{"compound": "monoclinic HfO2", "system": "substitutional Cr on the Hf site, spin magnetic moments of 1 and 2 μB in charge states +1 and 0, respectively", "method": "HISS", "remark": "the carrier changes its orbital on the way; the host also self-traps holes; from an extrapolated curve; such barriers missed their lab check, and real ones can be far lower", "classical capture barrier from the configuration-coordinate curves (hole capture at charge 0) [eV]": 0.05}
{"compound": "gas-phase ion-pair formation e⁻ + GeCl4(PMe3) → GeCl4⁻ + PMe3⁺ + e⁻", "method": "ωB97M-V//ωB97X-D3(BJ)", "remark": "not checked against measurements", "thermochemical threshold energy at 0 K [eV]": 6.22}